Calculated properties

a regular Si-O bond near the interface of nitrided SiO2 on 4H-SiC(11-20), 0.7 Å into the amorphous SiO2 from interface 1, total charge 0, reaction: Si-O + H2O → Si-OH + H-O
functional: DFT-HSE06
remark: one path at one site in one model; may include a change elsewhere in the stack; not checked against measurements
activation barrier in the forward direction: 1.28 eV
reverse activation energy: 0.28 eV
reaction energy (negative = exothermic): 1.00 eV

(110) silicon with a SiO2 overlayer, Si dangling bond (backed by three Si, a centre of the Pb family) near the interface, 0.7 Å into the Si from interface 2, total charge 0, reaction: Si• + HF → Si-F + H
functional: r²SCAN+rVV10
remark: one path at one site in one model; the released atom ends up bonded, not free; an end point may not be fully relaxed; more than one step, with one saddle converged; the path dips below its start; not checked against measurements
activation barrier in the forward direction: 0.68 eV